Calculated properties

According to GGA-PBEsol, a single Al adatom on Rh(111) (remark: the same calculation in r2SCAN+rVV10 missed its lab check on metal adatoms) has an E_ads (vs. isolated atom, negative = bound) of -4.751 eV. At the GGA-PBEsol level, C diffusion along the Σ5 (210)[001] symmetric tilt grain boundary in bcc W (remark: the same calculation in r2SCAN missed its lab check; may depend on the cell's width) shows a [001] diffusion activation energy, migration plus any defect formation of 1.13 eV, a change in diffusion activation energy from bulk to boundary (direction of lowest activation energy) of -0.43 eV and an effective boundary activation energy with segregation, Q_gb + E_seg, minus the bulk activation energy (lowest-Q direction) of -3.19 eV. According to rev-vdW-DF2, the band of the Si-O stretch of OH bonded to Si (mixed with the motion of the slab's own bonds; 2 modes per cell) at the reacting site after the step O-H* + BCl3 → O-BCl2* + HCl on α-cristobalite SiO2(101) with 4.9 single silanols per nm² (1.6 nm² cell) (remark: the product may have lower forms) has an average length of the stretching bonds of 1.635 angstrom. At the HSE06 hybrid DFT level, the As_Al defect near the Al2O3/In0.5Ga0.5As(001) interface with cation termination (3.2 Å into the amorphous Al2O3 from interface 1, the upper cation-terminated (001) face of In0.5Ga0.5As against Al2O3, at a site bonded to 4 O, Fermi level at the VBM of In0.5Ga0.5As, against grey As and fcc Al) (remark: one site in one model; a hybrid's energy for a metal is a doubtful reference; not checked against measurements) shows an E_f (q = +2) of 5.85 eV and an E_f (q = +1) of 6.86 eV.